Calculated properties

| Crystal | Theory | Remark | Result |
|---|---|---|---|
| hexagonal GaN(11-20)/trigonal GeO2(10-10) interface | r2SCAN+rVV10 with HSE06 band edges | - | VBM of GaN relative to GeO2 1.64 eV; CBM of GaN relative to GeO2 -0.590 eV |
| orthorhombic Au2O3(110)/orthorhombic CsPbBr3(010) interface | r2SCAN+rVV10 with HSE06 band edges | - | VBM of Au2O3 relative to CsPbBr3 -2.00 eV; CBM of Au2O3 relative to CsPbBr3 -1.16 eV |
| perovskite KMgH3(110)/pyrochlore La2Zr2O7(110) interface | r2SCAN+rVV10 with HSE06 band edges | - | VBM of KMgH3 relative to La2Zr2O7 1.52 eV; CBM of KMgH3 relative to La2Zr2O7 -0.409 eV |
| orthorhombic Sr2SnS4(010)/cubic Ge(110) interface | r2SCAN+rVV10 with HSE06 band edges | - | VBM of Sr2SnS4 relative to Ge -1.79 eV; CBM of Sr2SnS4 relative to Ge 1.12 eV |
| orthorhombic Ba3P4(110)/orthorhombic InGaN2(010) [wurtzite (10-10)] interface | r2SCAN+rVV10 with HSE06 band edges | - | VBM of Ba3P4 relative to InGaN2 1.66 eV; CBM of Ba3P4 relative to InGaN2 1.14 eV |
| orthorhombic SrN6(001)/cubic BaSnO3(100) interface, lattice match 2 | r2SCAN+rVV10 with HSE06 band edges | - | VBM of SrN6 relative to BaSnO3 1.38 eV; CBM of SrN6 relative to BaSnO3 3.71 eV |
| cubic RuSi(110)/tetragonal SnO2(100) interface | r2SCAN+rVV10 with HSE06 band edges | - | VBM of RuSi relative to SnO2 3.02 eV; CBM of RuSi relative to SnO2 0.864 eV |
| orthorhombic SiSe2(010)/trigonal HfS2(0001) interface | r2SCAN+rVV10 with HSE06 band edges | - | VBM of SiSe2 relative to HfS2 0.425 eV; CBM of SiSe2 relative to HfS2 1.24 eV |
| tetragonal ZrO2(001)/orthorhombic antiperovskite Sr3SiO(010) interface | r2SCAN+rVV10 with HSE06 band edges | - | VBM of ZrO2 relative to Sr3SiO -5.30 eV; CBM of ZrO2 relative to Sr3SiO -0.288 eV |
| R3m InSe(0001) on R-3m NaLuS2(0001) | r2SCAN+rVV10 with HSE06 band edges | - | VBM of InSe relative to NaLuS2 -1.26 eV; CBM of InSe relative to NaLuS2 -3.38 eV |
| monoclinic As2Se3(010)/β-KBiS2(10-14) interface | r2SCAN+rVV10 with HSE06 band edges | - | VBM of As2Se3 relative to KBiS2 -0.0126 eV; CBM of As2Se3 relative to KBiS2 0.259 eV |
| cubic AgBr(100)/cubic IrP3(100) interface | r2SCAN+rVV10 with HSE06 band edges | - | VBM of AgBr relative to IrP3 -1.68 eV; CBM of AgBr relative to IrP3 -0.434 eV |
| cubic GaSb(110)/orthorhombic Au2O3(010) interface | r2SCAN+rVV10 with HSE06 band edges | - | VBM of GaSb relative to Au2O3 1.13 eV; CBM of GaSb relative to Au2O3 -0.756 eV |
| pyrochlore Ca2Ta2O7(110)/cubic Rb2PbCl6(110) interface | r2SCAN+rVV10 with HSE06 band edges | - | VBM of Ca2Ta2O7 relative to Rb2PbCl6 1.54 eV; CBM of Ca2Ta2O7 relative to Rb2PbCl6 2.98 eV |
| orthorhombic NdRhO3(100)/hexagonal BeO(10-10) interface | r2SCAN+rVV10 with HSE06 band edges | 4f levels left out | VBM of NdRhO3 relative to BeO 1.61 eV; CBM of NdRhO3 relative to BeO -5.72 eV |
| orthorhombic BaI2(100)/cubic LiBr(100) interface | r2SCAN+rVV10 with HSE06 band edges | - | VBM of BaI2 relative to LiBr 1.05 eV; CBM of BaI2 relative to LiBr -1.19 eV |
| F-43m ZnTe(110) on Fm-3m CaO(100) | r2SCAN+rVV10 with HSE06 band edges | - | VBM of ZnTe relative to CaO 1.74 eV; CBM of ZnTe relative to CaO -1.54 eV |
| cubic SrZrO3(100)/hexagonal MoTe2(0001) interface | r2SCAN+rVV10 with HSE06 band edges | - | VBM of SrZrO3 relative to MoTe2 -1.07 eV; CBM of SrZrO3 relative to MoTe2 2.57 eV |
| orthorhombic InGaN2(100) [wurtzite (11-20)]/cubic Ge(100) interface | r2SCAN+rVV10 with HSE06 band edges | - | VBM of InGaN2 relative to Ge -1.74 eV; CBM of InGaN2 relative to Ge -0.820 eV |
| tetragonal SrWO4(001)/orthorhombic ZnGeN2(010) interface | r2SCAN+rVV10 with HSE06 band edges | - | VBM of SrWO4 relative to ZnGeN2 -1.65 eV; CBM of SrWO4 relative to ZnGeN2 1.03 eV |
| cubic Rb2O(111)/trigonal SnS2(0001) interface | r2SCAN+rVV10 with HSE06 band edges | - | VBM of Rb2O relative to SnS2 1.27 eV; CBM of Rb2O relative to SnS2 1.74 eV |
| rhombohedral Al2O3(0001)/rhombohedral MoS2(0001) interface, lattice match 2 | r2SCAN+rVV10 with HSE06 band edges | - | VBM of Al2O3 relative to MoS2 -1.55 eV; CBM of Al2O3 relative to MoS2 5.24 eV |
| rhombohedral Bi2Se3(0001)/cubic BaZrO3(100) interface | r2SCAN+rVV10 with HSE06 band edges | - | VBM of Bi2Se3 relative to BaZrO3 0.651 eV; CBM of Bi2Se3 relative to BaZrO3 -3.81 eV |
| rhombohedral NaInSe2(10-14)/tetragonal SrHCl(001) interface | r2SCAN+rVV10 with HSE06 band edges | - | VBM of NaInSe2 relative to SrHCl 1.17 eV; CBM of NaInSe2 relative to SrHCl -2.09 eV |